Compound	Space group	Case	Theory	Remark	Result	experimental value
GaP	-	-	PBEsol0	-	calculated band gap 2.91 eV	band gap = 2.2 eV (zincblende, 300 K)
ordered AlP0.8As0.2	I-4, no. 82	-2% (001) biaxial strain	GGA-PBE	-	electron effective mass 0.32 electron masses	-
PdAl	R-3m, no. 166	-	SevenNet-0 (machine-learned potential)	-	volume 15.3 Å³ per atom	-
BeHg2ZnTe4	Pmm2, no. 25	-	GGA-PBEsol	-	density 6.944 g/cm³; mean distance to the nearest neighbour 2.588 Å; lattice constant a 4.339 Å; lattice constant b 8.677 Å; lattice constant c 6.263 Å; mean distance from the Be site to its 4 nearest neighbours 2.479 Å	-
ordered Mg0.2Zn0.8S	R3m, no. 160	-	PET-OMat-S (machine-learned potential)	-	volume 20.8 Å³ per atom	-
CrVP2	P-3m1	-	PET-OMat-S (machine-learned potential)	-	elastic constant C44 221.0 GPa; Poisson's ratio (Hill average) 0.206; longitudinal speed of sound in a polycrystal 8.061 km/s; transverse speed of sound in a polycrystal 4.905 km/s; elastic Debye temperature 690.4 K	-
ordered MoS0.5Se1.5	-	freestanding sheet	GGA-PBE	doubtful	electron affinity 4.12 eV	-
Cu2PbZrSe4	Pm, no. 6	-	PET-OMat-S (machine-learned potential)	without LO-TO splitting	highest zone-center phonon 206 cm⁻¹	-
RuCoSi	Pm, no. 6	-	r²SCAN+rVV10	-	density of states within about 0.4 eV of the Fermi level 0.828 states/eV per atom	-
AlBN2	P-6m2	-	DFT-LDA	-	calculated smallest direct gap 2.360 eV	-
ordered GaSb0.25As0.75	P-43m, no. 215	-	GFN1-xTB (tight binding)	-	lowest optical phonon at the zone centre (negative if imaginary) 48.26 cm⁻¹	-
HfZr2NbO8	P-4m2	-	PET-OMat-S (machine-learned potential)	-	bulk modulus 166 GPa	-
CaGaGeH	P3m1, no. 156	-1% (0001) biaxial strain	revPBE	-	calculated band gap 0.51 eV	-
SrMnPb2	P4/nmm, no. 129	-	GGA-PBE	-	density of states within about 0.2 eV of the Fermi level 0.705 states/eV per atom; largest spin moment on one atom 3.467 μB	-
Ga6As3PSb2	P1, no. 1	-	GGA-PBEsol	doubtful: the gap is so narrow that the bands may be inverted	hole mass (harmonic mean over directions) 0.047 m_e	-
SiO2	P1	-2% biaxial strain in the (001) plane	non-SCC DFTB (tight binding)	-	energy relative to the unstrained cell 2.221 meV/atom; mean in-plane stress, positive in tension -1.094 GPa	-